According to PBEsol+D3(BJ), the (010) surface of monoclinic AgCdInSe3 in Cm (6.4 Å thick) has an electron affinity χ of 4.33 eV.

At the vdW-DF2 level, Cd(Zn) (next to 3 Pt and 5 Zn) in triclinic Ca3Pt4Zn7 in P-1 (site fraction 1/14) (remark: doubtful: it includes the strain energy of another functional's geometry) shows an energy of substitution of 0.32 eV.

At the rVV10 level, neutral V(S) (site 5 of 7) in trigonal TiMo3S7Te in P3m1 (36 atoms/cell) shows a mean radial displacement of the defect's first coordination shell (positive outward) of 0.015 Å and a maximum host-atom displacement of 0.115 Å.

According to LDA, Ag(Sn) (10-fold site) in hexagonal Pt2Sn3 in P6_3/mmc (doped with 5.56% silver) has a DOS near EF (about ±0.4 eV) of 0.340 states/eV per atom.